| Crystal | Functional | Remark | Result |
|---|---|---|---|
| tin indium zinc aluminum oxide glass (Sn0.39In0.22Zn0.22Al0.17O1.585) | r2SCAN+rVV10 | a learned potential made the glass | density 5.942 g/cm³; Young's modulus 117 GPa; mean coordination of the cations 5.26; mean bond length 2.033 Å; formation energy -1.96 eV/atom |
| amorphous Hf58La42 oxynitride with 10% N | r2SCAN+rVV10 | a learned potential made the glass | density 7.980 g/cm³; Young's modulus 109 GPa; mean coordination of the cations 6.35; mean bond length 2.287 Å; formation energy -3.52 eV/atom |
| AlSiON glass (20.5 at.% Al, 17.4 at.% Si, 55.3 at.% O and 6.8 at.% N) | r2SCAN+rVV10 | a learned potential made the glass | density 2.797 g/cm³; Young's modulus 123 GPa; mean coordination of the cations 4.26; mean bond length 1.741 Å; formation energy -2.83 eV/atom |
| aluminum magnesium oxide glass (Al0.87Mg0.13O1.435) | r2SCAN+rVV10 | a learned potential made the glass | density 3.100 g/cm³; Young's modulus 152 GPa; mean coordination of the cations 4.58; mean bond length 1.838 Å; formation energy -3.19 eV/atom |
| SiAlBON glass (33.8 at.% Si, 3.1 at.% Al, 1.9 at.% B, 33 at.% O and 28.1 at.% N) | r2SCAN+rVV10 | a learned potential made the glass | density 2.677 g/cm³; Young's modulus 149 GPa; mean coordination of the cations 3.93; mean bond length 1.684 Å; formation energy -1.98 eV/atom |
| HfAlON glass (19.3 at.% Hf, 18.6 at.% Al, 53.4 at.% O and 8.7 at.% N) | r2SCAN+rVV10 | a learned potential made the glass | density 7.092 g/cm³; Young's modulus 171 GPa; mean coordination of the cations 5.46; mean bond length 1.999 Å; formation energy -3.20 eV/atom |
| amorphous Ge20As16Te64 | r2SCAN+rVV10 | a learned potential made the glass | density 5.386 g/cm³; Young's modulus 20.5 GPa; mean coordination 2.63; mean bond length 2.665 Å; formation energy 0.0763 eV/atom |
| tantalum silicon lanthanum oxide glass (Ta0.79Si0.12La0.09O2.35) | r2SCAN+rVV10 | a learned potential made the glass | density 6.807 g/cm³; Young's modulus 86.4 GPa; mean coordination of the cations 5.59; mean bond length 1.998 Å; formation energy -3.09 eV/atom |
| amorphous Si29Se71 | r2SCAN+rVV10 | a learned potential made the glass | density 3.391 g/cm³; Young's modulus 12.6 GPa; mean coordination 2.59; mean bond length 2.299 Å; formation energy -0.346 eV/atom |
| hafnium strontium oxide glass (Hf0.89Sr0.11O1.89) | r2SCAN+rVV10 | a learned potential made the glass | density 8.701 g/cm³; Young's modulus 134 GPa; mean coordination of the cations 6.34; mean bond length 2.167 Å; formation energy -3.70 eV/atom |
| aluminum zirconium oxide glass (Al0.82Zr0.18O1.59) | r2SCAN+rVV10 | a learned potential made the glass | density 3.770 g/cm³; Young's modulus 166 GPa; mean coordination of the cations 5.00; mean bond length 1.892 Å; formation energy -3.31 eV/atom |
| amorphous Hf83Al17 oxynitride with 5% N | r2SCAN+rVV10 | a learned potential made the glass | density 8.797 g/cm³; Young's modulus 164 GPa; mean coordination of the cations 6.13; mean bond length 2.076 Å; formation energy -3.54 eV/atom |
| ITO glass (Sn:In = 62:38) | r2SCAN+rVV10 | a learned potential made the glass | density 6.744 g/cm³; Young's modulus 119 GPa; mean coordination of the cations 5.86; mean bond length 2.104 Å; formation energy -1.77 eV/atom |
| Se-Sb-S-As glass (25 at.% Sb, 24 at.% S and 15 at.% As, balance Se) | a learned potential | - | density 4.388 g/cm³; number density 33.97 atoms/nm³ |
| boron phosphorus aluminum oxide glass (B0.66P0.19Al0.15O1.69) | r2SCAN+rVV10 | a learned potential made the glass | density 2.144 g/cm³; Young's modulus 40.1 GPa; mean coordination of the cations 3.44; mean bond length 1.481 Å; formation energy -2.57 eV/atom |
| glassy Co-B-Cu-Si (11 at.% B, 9 at.% Cu and 9 at.% Si, balance Co) | DFT-r2SCAN | a learned potential made the glass | density 8.173 g/cm³; mean coordination 12.2; mean bond length 2.450 Å; formation energy 0.0307 eV/atom |
| amorphous Zn72Al28 oxide | r2SCAN+rVV10 | a learned potential made the glass | density 4.706 g/cm³; Young's modulus 91.5 GPa; mean coordination of the cations 4.12; mean bond length 1.920 Å; formation energy -2.07 eV/atom |
| SiAlBSrON glass (24.4 at.% Si, 6.3 at.% Al, 5.9 at.% B, 5.5 at.% Sr, 29 at.% O and 29 at.% N) | r2SCAN+rVV10 | a learned potential made the glass | density 3.028 g/cm³; Young's modulus 122 GPa; mean coordination of the cations 4.30; mean bond length 1.918 Å; formation energy -2.02 eV/atom |
| Se-Ge-Sb glass (25 at.% Ge and 9 at.% Sb, balance Se) | r2SCAN+rVV10 | a learned potential made the glass | density 4.305 g/cm³; Young's modulus 15.3 GPa; mean coordination 2.61; mean bond length 2.431 Å; formation energy -0.201 eV/atom |
| ZTO glass (Zn:Sn = 58:42) | r2SCAN+rVV10 | a learned potential made the glass | density 6.216 g/cm³; Young's modulus 119 GPa; mean coordination of the cations 5.00; mean bond length 2.035 Å; formation energy -1.68 eV/atom |
| HZO glass (Hf:Zr = 79:21) | r2SCAN+rVV10 | a learned potential made the glass | density 8.563 g/cm³; Young's modulus 149 GPa; mean coordination of the cations 6.47; mean bond length 2.116 Å; formation energy -3.71 eV/atom |
| silicon boron zinc oxide glass (Si0.61B0.32Zn0.07O1.77) | r2SCAN+rVV10 | a learned potential made the glass | density 2.266 g/cm³; Young's modulus 42.0 GPa; mean coordination of the cations 3.66; mean bond length 1.574 Å; formation energy -2.75 eV/atom |
| Si-Se-As glass (31 at.% Se and 29 at.% As, balance Si) | r2SCAN+rVV10 | a learned potential made the glass | density 3.647 g/cm³; Young's modulus 36.6 GPa; mean coordination 3.10; mean bond length 2.365 Å; formation energy -0.119 eV/atom |
| amorphous Si71Ca29 oxynitride with 66% N | r2SCAN+rVV10 | a learned potential made the glass | density 2.917 g/cm³; Young's modulus 139 GPa; mean coordination of the cations 4.65; mean bond length 2.016 Å; formation energy -1.85 eV/atom |
| ZrAlHfON glass (18.4 at.% Zr, 11.9 at.% Al, 8 at.% Hf, 43.8 at.% O and 17.9 at.% N) | r2SCAN+rVV10 | a learned potential made the glass | density 5.990 g/cm³; Young's modulus 154 GPa; mean coordination of the cations 5.68; mean bond length 2.070 Å; formation energy -2.92 eV/atom |
| amorphous Co57Ta18Fe14Y11 | DFT-r2SCAN | a learned potential made the glass | density 9.773 g/cm³; mean coordination 12.2; mean bond length 2.712 Å; formation energy 0.0552 eV/atom |
| indium magnesium tungsten oxide glass (In0.67Mg0.19W0.14O1.615) | r2SCAN+rVV10 | a learned potential made the glass | density 6.516 g/cm³; Young's modulus 95.1 GPa; mean coordination of the cations 5.50; mean bond length 2.100 Å; formation energy -2.05 eV/atom |
| tin gallium oxide glass (Sn0.68Ga0.32O1.84) | r2SCAN+rVV10 | a learned potential made the glass | density 6.179 g/cm³; Young's modulus 124 GPa; mean coordination of the cations 5.54; mean bond length 2.020 Å; formation energy -1.80 eV/atom |
| silicon boron aluminum oxide glass (Si0.58B0.32Al0.1O1.79) | r2SCAN+rVV10 | a learned potential made the glass | density 2.166 g/cm³; Young's modulus 50.3 GPa; mean coordination of the cations 3.67; mean bond length 1.566 Å; formation energy -2.83 eV/atom |
| titanium tantalum oxide glass (Ti0.83Ta0.17O2.085) | r2SCAN+rVV10 | a learned potential made the glass | density 4.843 g/cm³; Young's modulus 109 GPa; mean coordination of the cations 5.75; mean bond length 1.951 Å; formation energy -3.23 eV/atom |
| Se-Ga-Ge glass (23 at.% Ga and 12 at.% Ge, balance Se) | r2SCAN+rVV10 | a learned potential made the glass | density 4.453 g/cm³; Young's modulus 23.3 GPa; mean bond length 2.411 Å; formation energy -0.403 eV/atom |
| aluminum strontium oxide glass (Al0.5Sr0.5O1.25) | r2SCAN+rVV10 | a learned potential made the glass | density 3.792 g/cm³; Young's modulus 77.5 GPa; mean coordination of the cations 5.21; mean bond length 2.262 Å; formation energy -3.22 eV/atom |